Simulation summary

Task: estimate the DFT (r2SCAN) result for the (11$\bar{2}$0) surface of Pt$_{3}$Cu$_{4}$Al (#160) (film 6.8 angstroms in thickness).
Answer: density of states within about 0.2 eV of the Fermi level 0.619 states/eV per atom